Simulation summary

Crystal, Space group, System, Functional, Remark, Result
α-cristobalite SiO2(101) surface with 2.4 OSi(CH3)3 and 2.4 OH groups per nm², -, "C atom (in C5H5F3O2; bonded to 2 C and O) of reacted trifluoroacetylacetone (enol) (turned into C6H8F3O2 (with CH3 from the slab, on Si)), coverage 0.61 × 10¹⁴ cm⁻²", PBEsol ΔSCF on r2SCAN+rVV10 geometries, "its lab check passed, but had no case like this; one of several forms of this termination; other products may be lower", "E_B(C 1s) (adsorbate-free surface E_vac = 0, calibrated to one experimental line) 291.33 eV"
α-SnO, P4/nmm, "K on Sn's site next to interstitial H, charge 0, C1 but nearly Cs symmetry, atom: the defect's H, with 1 O as neighbours", DFT (r2SCAN), the structure may be metastable in r2SCAN, "Einstein frequency along the stiffest axis (all other atoms fixed) 3283 cm⁻¹; Einstein-oscillator wavenumber ν̃_E for one atom vibrating along its second-stiffest axis in an otherwise rigid lattice 1025 cm⁻¹; ν̃_E (softest axis, all other atoms fixed) 768 cm⁻¹"
GaSb, F-43m, "Cd on Ga's site at the Ga core of the 90° Shockley partial, Burgers vector 1/6⟨112⟩, line along ⟨110⟩, glide plane (111), core structure: glide set, with the double-period reconstruction, one defect per 17.3 Å of line", DFT (r2SCAN), -, "distance between Cd and its closest neighboring atom at the core, charge -1 2.79 Å; Löwdin atomic charge of Cd at the dislocation core (defect charge state -1) 1.18 e; distance from the dislocation core center to the most stable site, q = -1 3.3 Å; excess Voronoi cell volume in the defect-free core at its preferred segregation site (charge state -1) 6.4 %"
"hydroxylated monoclinic HfO2(-111), with 2.3 terminal OH, 2.3 bridging OH and 2.3 H2O per nm²", -, "F atom (bonded to 2 Hf of the surface) of reacted F2 (split into 2 × F (on Hf)), coverage 0.76 per nm²", r2SCAN ΔSCF on r2SCAN+rVV10 geometries, not checked against measurements; other products may be lower, F 1s BE shift (reference: F attached to F in F2 vapor) -7.50 eV; initial-state F 1s CLS vs F bonded to F in F2(g) -4.46 eV; screening contribution to the F 1s binding energy shift vs. F bonded to F in gaseous F2 -3.04 eV